| compound | symmetry | system | method | remark | result |
|---|---|---|---|---|---|
| SnZnAsSb | I2_12_12_1, no. 24 | - | HSE06 | - | computed band gap 0.3 eV |
| ZnNaRb2F6 | I4/mmm, no. 139 | with the lattice vectors of K2NaZnF6 | r2SCAN | - | lowest optical phonon frequency at Γ (imaginary shown as negative) 103.1 cm^-1 |
| ordered Sc0.2Al0.4Ga0.4N | R3m, no. 160 | - | mBEEF | - | hole eff. mass (directional harmonic avg.) 0.732 m_0 |
| Al2InPAs2 | I-4m2, no. 119 | - | LDA | doubtful | electron band mass 0.12 m_0 |
| MnSrCs2I6 | Fm-3m, no. 225 | - | LDA | - | hole eff. mass (directional harmonic avg.) 0.683 m_0; largest single-site spin moment (m_max) 4.292 μB |
| HgRbCsF6 | P3m1, no. 156 | - | PET-MAD-S 1.6 (machine-learned potential) | without LO-TO splitting | ω_max(Γ) 454 cm^-1 |
| AuSrAs | P-6m2, no. 187 | with the lattice vectors of SrAuP | HSE06 | - | density of electronic states g(E) within roughly 0.2 eV on either side of the Fermi level 0.132 states/eV per atom |
| CoMn2Ni | P4/mmm | - | PBEsol | not the ground state | lowest optical phonon frequency at Γ (imaginary shown as negative) 195.2 cm^-1 |
| AuBaGe3 | I4mm, no. 107 | - | r2SCAN | - | density of electronic states g(E) within roughly 0.4 eV on either side of the Fermi level 0.248 states/eV per atom; highest Γ-point phonon frequency of the simulation cell 198.0 cm^-1 |
| CuAu-type InCuS2 | - | ε_biax = +0.5% in the (001) plane | LDA | - | ΔE vs. the undeformed cell 0.274 meV atom⁻¹; mean in-plane stress σ_∥ (positive = tensile) 0.425 GPa |
| ReRbCl6 | R-3, no. 148 | - | PBEsol | - | density of electronic states g(E) within roughly 0.2 eV on either side of the Fermi level 0.567 states/eV per atom; spin polarization around the Fermi energy 99.97 %; largest single-site spin moment (m_max) 1.252 μB |
| MgRbH2F | P4/mmm, no. 123 | - | PBEsol+D4 | without LO-TO splitting | ω_max(Γ) 1114 cm^-1 |
| In3B2AsSb4 | R3m, no. 160 | - | SG4 | - | computed band gap 0.0 eV |
| ZnCu2Ti | Fm-3m, no. 225 | - | LDA | - | elastic constant C44 114.6 GPa; ν_VRH 0.333 |
| AgRh2La2 | P2/m, no. 10 | - | PET-MAD-S 1.6 (machine-learned potential) | - | lowest optical phonon frequency at Γ (imaginary shown as negative) 53.25 cm^-1 |
| Al2TeSe4 | I4/m, no. 87 | under uniaxial strain of -3% in the [110] direction, other dimensions fixed | HSE06 | - | computed lowest direct band-gap energy E_dir 2.601 eV |